Simulation summary

| Crystal | Space group | Method | Remark | Enthalpy of formation [eV per atom] |
|---|---|---|---|---|
| BaAu2Se4 | I41/a | MACE-MPA-0 (machine-learned potential) | doubtful: it relaxed to a cell whose proportions differ from the given one's by over 8% | -0.6 |
| AuSn₂Sb₂ | C222 | PBEsol+D3(BJ) | doubtful: it includes the strain energy of another functional's geometry | 0.0 |
| Ta₃W₃C₄ | P3m1 | DFT-LDA | doubtful: it includes the strain energy of another functional's geometry | -0.2 |
| GeTa₂C₂Sn | P3m1 | MACE-MPA-0 (machine-learned potential) | - | 0.3 |
| Li₂SbNbO₆ | R3̄ | DFT-LDA | - | -2.5 |
| Sr2Cu3O4I2 | I4/mmm | DFT (PBE) | doubtful: it includes the strain energy of another functional's geometry | -1.3 |
| HfZrCl₈ | P2 | PBE+D3(BJ) | - | -2.0 |
| B2 VRu | Pm-3m | PET-MAD-S 1.6 (machine-learned potential) | - | -0.3 |